Computed values

compound	case	functional	remark	atomic-sphere magnetic moment of the HF group at t = 14.8 fs [μB]	atomic-sphere magnetic moment of the HF group at t = 29.8 fs [μB]	atomic-sphere magnetic moment of the HF group at t = 47.8 fs [μB]	atomic-sphere magnetic moment of the HF group at t = 65.8 fs [μB]	atomic-sphere magnetic moment of the HF group at t = 86.8 fs [μB]	atomic-sphere magnetic moment of the HF group at t = 110.8 fs [μB]
initially bare Ge(100), with buckled dimers (p(2×2)), then modified (added HF: 6.3 per nm²)	recoil ejection of HF from the surface, kick along the outward normal to the group HF as a whole, which has no covalent bonds to the surface and whose F is outermost, 1.28 nm² cell at 0 K, one trajectory after a recoil of 1.415 eV	r2SCAN molecular dynamics	may be off, as the trajectory didn't conserve energy well	0.00	0.00	0.00	0.00	0.00	0.00